Calculated properties

## Cu3Nb2O8 (P-1, no. 2), at 300 kelvin
r²SCAN results
lattice thermal conductivity within one 100 nm grain (a): 3.1 W/(m K)
lattice thermal conductivity within one 100 nm grain (b): 2.4 W/(m K)
lattice thermal conductivity within one 100 nm grain (c): 3.4 W/(m K)

## Pb6Se5 (C2/m, no. 12)
r2SCAN + SOC results
remark: The undoped crystal's own electrons and holes change the coefficient by 10 μV/K or more up to 10²⁰ per cm³ at 300 K, up to 10²¹ at 600 K and up to 10²¹ at 900 K, and the second set's often at heavier doping and lower temperature too. Those values, of which some even have their sign reversed, hang on the overlap, and on giving electrons and holes the same relaxation time. r2SCAN can close a real gap. HSE06 gives these bands no gap
undoped carriers of each sign (300 K): 2.2e+20 per cm³
undoped carriers of each sign (600 K): 3e+20 per cm³
undoped carriers of each sign (900 K): 4.2e+20 per cm³

## TaTe4 (P4/mcc, no. 124)
r2SCAN+rVV10 results
remark: has imaginary modes
most imaginary phonon frequency: -64 cm-1
highest phonon frequency: 183 cm-1

## Cu2MgMnS4 (I-42m, no. 121), at 300 kelvin
r²SCAN results
cubic forces at classical thermal displacements percent of harmonic: 25
four phonon percent of heat carrying phonons scattering: 18
tunnelling percent of conductivity: 2